{"compound": "the reaction Ti(CH3)(Cp)* → Ti(CH3)* + (Cp)* on Al-terminated Al3Ti(110)", "method": "optB88-vdW//rev-vdW-DF2", "remark": "the same calculation in rev-vdW-DF2 missed its lab check; the saddle has no imaginary mode on a rigid slab; a much lower path may exist; DFT didn't follow the whole path", "intrinsic activation energy of the surface step, from the adsorbed reactant [eV]": 1.77}
{"compound": "splitting of COOH* into CO* + OH* on the mixed aluminum/cobalt-terminated CoAl(110) surface", "method": "optB88-vdW//rev-vdW-DF2", "remark": "the same calculation in rev-vdW-DF2 missed its lab check", "intrinsic activation energy of the surface step, from the adsorbed reactant [eV]": 0.45}
{"compound": "dissociation of adsorbed AlI into adsorbed Al and I on Mo(110)", "method": "harmonic transition-state theory on optB88-vdW//rev-vdW-DF2", "remark": "the same calculation in rev-vdW-DF2 missed its lab check on barriers", "log10 of the forward rate constant in s⁻¹ at 200 °C": 12.1, "log10 of the forward rate constant in s⁻¹ at 300 °C": 12.1, "log10 of the forward rate constant in s⁻¹ at 400 °C": 12.1, "300 °C reverse rate constant per site at unit coverages, log10(k/s⁻¹)": 8.1, "base-10 logarithm of the reactive sticking coefficient at 300 °C": 0.0}
{"compound": "Nb(CH3)3 adsorbed on Si-terminated NbSi2(10-12)", "method": "rev-vdW-DF2", "remark": "this method missed its lab check; the surface itself rearranges", "formation energy with Nb(s), CH4(g) and H2(g) as reference states [eV]": 1.38}
{"compound": "interstitial Ru atom in organosilicate glass (SiCOH) with one methyl per three Si atoms", "system": "charge state +1, E_F at midgap, averaged over the lowest-energy site of each cell", "method": "PBEsol on r2SCAN geometries", "remark": "not checked against measurements; the glass is a bond-switching model", "solution energy with respect to elemental bulk Ru [eV]": 6.05, "solution energy relative to a free Ru atom [eV]": -1.71}
{"compound": "the gas-phase dissociative electron attachment e⁻ + AlH2Br → AlHBr⁻ + H", "method": "r2SCAN-D4//ωB97X-D3(BJ)", "remark": "not checked against measurements", "0 K thermochemical limit for the reaction [eV]": 1.84}
{"compound": "the gas-phase reaction Al(iPr-amd)Cl2 → Al(CH3)Cl2 + CH3CH(CH3)NCNCH(CH3)CH3", "system": "iPr-amd: N,N'-diisopropylacetamidinate", "method": "optB88-vdW//PBE0-D3(BJ)", "remark": "not checked against measurements", "reaction enthalpy Δ_rH at T = 298 K [kJ/mol]": 263.1}
{"compound": "alpha-Al2O3", "space_group": "R-3c", "system": "Fe on Al's site, net spin 2 μB at charge +1 and 3 μB at charge 0, in a metastable form at charge 0", "method": "DD-r2SCAN", "remark": "a lower electronic state was found; such values missed their lab check", "E(q = +1, R_eq of q = 0) − E(q = +1, R_eq of q = +1) [eV]": 1.30, "Huang–Rhys factor in charge state +1, starting from the geometry of charge state 0": 17, "effective mode energy in charge state +1, one-dimensional +1/0 configuration coordinate [meV]": 68, "E(q = 0, R_eq of q = +1) − E(q = 0, R_eq of q = 0) [eV]": 1.49, "Huang–Rhys factor in charge state 0, starting from the geometry of charge state +1": 19, "effective mode energy in charge state 0, one-dimensional +1/0 configuration coordinate [meV]": 69}
{"compound": "N adatom on fcc Cu(111), one per surface cell", "system": "in-plane cell area 89 Å²", "method": "r2SCAN", "mean interatomic distance of bonded Cu–N pairs linking added atoms and substrate [angstrom]": 1.82}
{"compound": "clean Ru(0001) surface", "system": "reaction AlEt3 → AlEt2* + Et* (AlEt3 = triethylaluminium), supercell area of 1.01 nm²", "method": "RPBE//r2SCAN+rVV10", "remark": "not checked against measurements; other bonds change too", "annealed-surface reaction energy, separated reactants to adsorbed products [eV]": -0.72}
{"compound": "Hf-substituted InGaZnO4 (R3m, 11.1% of the Ga sublattice, 1.4×10²¹ cm⁻³)", "system": "ordered uncharged dopants in a crystal with separate gallium and zinc layers, r2SCAN-optimized lattice of the undoped material, spin-orbit effects ignored", "method": "HSE06 on r2SCAN geometries", "remark": "not checked against measurements", "M_rms·V_cell for dopant scattering of electrons (q = 0.73 Å⁻¹, states 1.51 eV from E_c) [eV Å³]": 42}
{"compound": "gas-phase dissociative ionization e⁻ + V(O)Me → VMe⁺ + O + 2 e⁻", "method": "PBE0-D3(BJ)//ωB97X-D3(BJ)", "remark": "not checked against measurements; a structure keeps a stray imaginary mode", "0 K thermochemical limit for the reaction [eV]": 12.97}
{"compound": "wurtzite gallium nitride", "system": "Er on the Ga site, charge q = 0, n_def = 1×10²⁰ cm⁻³", "method": "PBEsol (partly with r2SCAN force constants) + T-matrix and Boltzmann transport", "remark": "the same calculation in r2SCAN missed its lab check; from a small supercell, whose images affect the defect strongly", "in-plane (⊥ c) lattice thermal conductivity at 300 K [W m⁻¹ K⁻¹]": 96.0, "κ_L ∥ c at 300 K [W m⁻¹ K⁻¹]": 92.0}
{"compound": "amorphous form of InGaZnO4", "system": "O atom (neighbours Ga at 1.81 Å (which has 4 O), Zn at 1.97 Å (5 O), In at 2.10 Å (5 O); 3.6 Å from the defect) at interstitial H (charge -1; as H on metal; nearest metals Ga at 1.6 Å, Zn at 1.7 Å, In at 2.9 Å, Zn at 3.0 Å and Zn at 3.5 Å)", "method": "LAK on r2SCAN geometries", "remark": "such values missed their lab check; a learned potential made the glass; usually not the lowest form at this charge; includes a lasting rearrangement of the glass", "oxygen-17 quadrupolar coupling C_Q [MHz]": -3.36, "η_Q": 0.78}
{"compound": "aqueous conversion of [Y(OH)(H2O)7]²⁺ (dodecahedral, singlet) to [Y(OH)(H2O)6]²⁺ (pentagonal bipyramidal, singlet)", "system": "liquid water as the balancing species", "method": "LC-ωPBE-D3(BJ)/SMD//B3LYP-D4 with no outer waters", "remark": "not checked against measurements", "ΔG⦵ at 25 °C [kJ/mol]": -1.1}
{"compound": "the gas-phase dissociation GaEtCl2⁺ → GaEtCl⁺ + Cl", "method": "ωB97M-V//ωB97X-D3(BJ)", "remark": "not checked against measurements", "dissociation energy (T = 0 K) [eV]": 1.52}
{"compound": "alpha-quartz silica", "system": "F on the O site", "method": "HSE06", "remark": "the host's gap may be too narrow; this method missed its lab check", "ε(1+/1-) − E_v [eV]": 5.23, "E_c − ε(1+/1-) [eV]": 2.60}
{"compound": "α-tin monoxide", "space_group": "P4/nmm, no. 129", "system": "K on the Sn site", "method": "HSE06", "remark": "this method missed its lab check", "highest stable defect charge state [e]": 0.00, "lowest stable charge state [e]": -1}
{"compound": "bare AlAs(110)", "system": "reaction N (adatom) + As (top layer) → N (top layer) + As (adatom) (an adatom's exchange into the top layer), surface supercell of 1.36 nm²", "method": "rev-vdW-DF2//r2SCAN+rVV10", "remark": "not checked against measurements; a lower path may exist", "E_a [eV]": 0.22, "reverse activation energy [eV]": 1.38}
{"compound": "seventh transition state in the aqueous cleavage of the Si-N bond of Si(NH2)2(OH)-NHSiH3 (a cluster model of silicon nitride) by HF", "system": "3 further explicit waters, etchant at 1 mol/L, associative path; at this point: Si-N breaks", "method": "B3LYP-D4/C-PCM", "d(Si–N) for the bond to the leaving group [angstrom]": 2.511, "imaginary-mode frequency ν_i (magnitude) [1/cm]": 103}
{"compound": "Be-alloyed rock-salt MgO containing 4 Be in place of Mg per 16 formula units", "system": "one quasi-random cell, (001) film clamped to the lattice of VN, space group P1, pseudocubic axes a ≤ b", "method": "LDA", "remark": "the same calculation in PBEsol on the r2SCAN+rVV10 structure missed its lab check", "optical dielectric constant along the a axis": 3.13, "optical dielectric constant along the b axis": 3.14, "high-frequency dielectric constant along c": 3.15}
{"compound": "In-Ga-Zn oxide (amorphous, 2:1:1 metal atomic ratio)", "system": "Ga atom (bonded to 5 O; 3.33 Å from the defect) at interstitial H (charge -1; as a hydroxyl; nearest metals Zn at 2.5 Å, Zn at 2.6 Å, In at 2.6 Å, In at 2.8 Å and Ga at 2.8 Å)", "method": "r2SCAN", "remark": "such values missed their lab check; a learned potential made the glass; metals trap two of the electrons, and in HSE06 such forms are almost never as stable as charge +1; includes a lasting rearrangement of the glass", "⁷¹Ga C_Q [MHz]": 14.0, "η_Q": 0.82}
{"compound": "rearranged form of bare β-Si3N4(0001), after replacing 2 N by 3 O at 5.3 places per nm²", "system": "cell area 1.50 nm²", "method": "rev-vdW-DF2//r2SCAN+rVV10", "remark": "a rebuilt layer, which a real surface needn't reach; the slab may be too thin", "ΔV_vac relative to the unmodified surface, referenced to the bulk-like potential in the slab interior [eV]": 1.12}
{"compound": "non-crystalline SiOₓ of composition x = 1.75 (Si40O70 cell)", "system": "reaction Si-Si + HF → Si-F + H-Si of one molecule with one Si-Si bond, one typical bond, r = 2.32 Å, attacked Si with CN_O = 3 and CN_Si = 1, leaving Si with CN_O = 2 and CN_Si = 2, leaving-atom angles to the bond 106°/106°/117°", "method": "transition-state theory on r2SCAN+rVV10", "remark": "not checked against measurements; the glass is a bond-switching model; other bonds change too; no tunnelling or back reaction", "log₁₀ A (pre-exponential factor A in s⁻¹, with zero-point correction, 25 °C)": 14.5, "log10 of the rate constant in s⁻¹ from the pre-reaction complex at 400 °C": -0.4, "common logarithm of the rate per bond in s⁻¹ at sorption equilibrium with 1 bar of gas at 400 °C": -7.5, "log₁₀ A (pre-exponential factor A in s⁻¹, with zero-point correction, 400 °C)": 13.5, "log10 of the rate constant in s⁻¹ from the pre-reaction complex at 900 °C": 5.3, "common logarithm of the rate per bond in s⁻¹ at sorption equilibrium with 1 bar of gas at 900 °C": -1.8}
{"compound": "one carbon atom per cell adsorbed on MnP-type NiSi(010)", "system": "in-plane cell area 114 Å²", "method": "PBEsol + Boltzmann transport", "remark": "the same calculation in r2SCAN missed its lab check on pure metals", "degree of diffuse electron scattering, 1 - p (0 when purely specular)": 0.789, "excess resistivity × film thickness per surface, thick-film limit, mean over current directions [μΩ cm nm]": 17.15, "surface-scattering contribution to the resistivity–thickness product per surface, thick-film limit, current along [100] [μΩ cm nm]": 13.76, "surface-scattering contribution to the resistivity–thickness product per surface, thick-film limit, current along [001] [μΩ cm nm]": 20.56, "non-specular (diffuse) scattering cross section per defect [Å²]": 45.0, "ρt (defective) − ρt (clean), scaled to an areal defect density of 1 nm⁻² [μΩ cm nm]": 9.79}
{"compound": "fluorinated (-111) surface of monoclinic ZrO2 with 18.0 F atoms per nm²", "system": "reaction Zr(OCH3)2* + F* + Si(CH3)3(OCH3)(g) → Zr(OCH3)3* + SiF(CH3)3(g) at a top Zr atom (originally bonded to already come out onto the surface, 6.4 Å from its site, and has 6 F), reconstructed surface, 1.33 nm² cell", "method": "HSE06-D3(BJ)//r2SCAN+rVV10", "remark": "not checked against measurements; includes a rearrangement of the surface; the surface has many rebuilt forms, and lower ones may exist; the surface is metastable, as it has a lower form", "ΔE of ligand uptake [eV]": -0.32}
{"compound": "loss of one H atom from adsorbed CHCCCH2CHC to the Rh(211) surface, leaving CHCCCHCHC* and H*", "method": "RPBE//rev-vdW-DF2", "remark": "not checked against measurements", "reaction energy E_rxn, non-interacting separate adsorbates [eV]": 0.02}
{"compound": "bare Pt(111)", "system": "one impact of a neutral 4 eV Xe atom, incident at 45° from the normal, on a line that passes 1.30 Å from Pt at the top and 0.93 Å from Pt at the top, slab at 0 K, depths below the host's highest atom, negative above it", "method": "r2SCAN molecular dynamics", "remark": "one trajectory, not a mean", "depth of the impinging particle after 1.3 fs of simulation time [angstrom]": -4.39, "depth of the impinging particle after 27.2 fs of simulation time [angstrom]": -3.94, "depth of the impinging particle after 53.7 fs of simulation time [angstrom]": -3.47, "depth of the impinging particle after 80.1 fs of simulation time [angstrom]": -3.00, "depth of the impinging particle after 107.1 fs of simulation time [angstrom]": -2.55, "depth of the impinging particle after 136.2 fs of simulation time [angstrom]": -2.14}
{"compound": "monoclinic (P21/c) HfO2 with Sn on 3.12% of the cation sites and uncompensated vacancies on 3.12% of the O sites", "system": "stress-free, one quasi-random Hf31SnO62 cell", "method": "LDA", "remark": "not checked against measurements", "energy difference from the polar Pca2_1 phase, E − E(Pca2_1) [meV per formula unit]": -52.9}
{"compound": "layered hexagonal (held flat) AlN with B on 8.33% of the cation sites, with the dopants confined to every second basal plane", "system": "stress-free, Al44B4N48 cell", "method": "r2SCAN+rVV10", "remark": "not checked against measurements", "ΔE vs. wurtzite (B4) [meV per formula unit]": 263.9}
{"compound": "a free-standing (010) film of 6 cation layers cut from monoclinic (P21/c) HfO2", "system": "with 2 × (O replaced by 2 F) on each face per 26 Å² cell", "method": "one-shot HSE06 on r2SCAN+rVV10 orbitals and geometries", "remark": "not checked against measurements; the k-mesh can miss a band edge", "mean ionization potential (IP) of the top and bottom surfaces [eV]": 9.91, "electron affinity averaged over both surfaces [eV]": 3.96, "calculated VBM–CBM gap (counting any surface states) [eV]": 5.95}
{"compound": "In-Ga-Zn oxide (amorphous, 3:1:2 metal atomic ratio)", "system": "In atom (neighbours O at 2.13, 2.22, 2.24, 2.27 and 2.48 Å; H at 1.74 Å; nearest metal Zn at 3.16 Å; 1.74 Å from the defect) at interstitial H (charge -1; as H on metal; nearest metals In at 1.7 Å, In at 3.1 Å, In at 3.3 Å, Ga at 3.6 Å and Zn at 3.7 Å)", "method": "LAK on r2SCAN geometries", "remark": "such values missed their lab check, which had only other elements; a learned potential made the glass; usually not the lowest form at this charge", "¹¹⁵In NMR quadrupolar coupling parameter C_Q [MHz]": -446, "η_Q": 0.45}